Simulation summary

Formula  Case  Method  Length of the newly formed H-As bond in the product [Å]  Length of the newly formed N-In bond in the product [Å]
uncovered InAs(110) surface  reaction N2H4 → NHNH2* + H* (dissociative adsorption), 1.57 nm² slab cell  r2SCAN+rVV10  1.52  2.12